Simulation summary

r²SCAN+rVV10 predicts that tetragonal Y4GeBi2 [I-42d, #122] has an avg. Bader vol. (Y) of 18.3 Å³, an avg. Bader vol. (Ge) of 36.9 Å³ and an avg. Bader vol. (Bi) of 42.0 Å³.
r2SCAN meta-GGA gives tetragonal Sc2IrPt3Ge4 [P-4m2, #115] a ΔE_f of -0.76 eV per atom.
r²SCAN+rVV10 gives triclinic C4H9NO2S [P-1, #2] an average net Bader charge per C atom of 0.50 e, an average net Bader charge per H atom of 0.20 e, an average net Bader charge per O atom of -1.28 e, an average net Bader charge per N atom of -1.18 e and an average net Bader charge per S atom of -0.06 e.
HSE06 hybrid DFT gives Ba2SnS4 [Ama2] a computed band-gap energy of 3.56 eV.
r2SCAN meta-GGA gives monoclinic Mg8Rh2Ga [C2/m, #12] an imaginary part of the dielectric constant due to interband transitions at 3 eV of 12 and an imaginary part of the dielectric constant due to interband transitions at 5 eV of 3.9.
r2SCAN meta-GGA gives ScNb3Mn8 [Cm] a C11 of 212 GPa, a C12 of 18.5 GPa, a C13 of 46.8 GPa, a C22 of 230 GPa, a C23 of 21.0 GPa and a C33 of 226 GPa.
r²SCAN+rVV10 predicts that La6Sn2Te3Se [C2/m] has a principal EFG component V_zz at the Sn site of 1.10 ×10²¹ V/m², a η_Q(Sn) of 0.83, a principal EFG component V_zz at the Se site of -2.62 ×10²¹ V/m² and a η_Q(Se) of 0.02.
r2SCAN meta-GGA predicts that triclinic Ca3Al3N5 [P-1, #2] has a m_e* (DOS) of 0.39 m0, a CB effective density of states at 300 K of 6.1e+18 cm⁻³, an energy distance from the lowest conduction band to the next of 0.76 eV, a hole effective mass of 2.5 m0, a density of states effective mass of holes of 4.1 m0 and an effective density of states in the valence band at 300 K of 2.1e+20 cm⁻³.
r2SCAN meta-GGA gives orthorhombic TlBeScS3 [Cmcm, #63] a cell volume per atom of 21.6 Å³ per atom.
r²SCAN+rVV10 predicts that C12H10Cl2N2Zn [P-1] has a K_0 of 14 GPa.
r²SCAN+rVV10 gives monoclinic Sn(NH2)2F2 [C2/m, #12] a Sn 5s PDOS per atom integrated over occupied states of 0.8, a band center ε_5s − E_VBM of occupied Sn states of -7.03 eV, a Sn 5p PDOS per atom integrated over occupied states of 1.0, a band center ε_5p − E_VBM of occupied Sn states of -4.07 eV, a N 2p PDOS per atom integrated over occupied states of 4.3 and a band center ε_2p − E_VBM of occupied N states of -4.03 eV.
r2SCAN meta-GGA gives tetragonal MgHfAu2 [P4/mmm, #123] a Hf-5d N(E_F) per eV per Hf atom of 1.00 and an Au-5d N(E_F) per eV per Au atom of 0.098.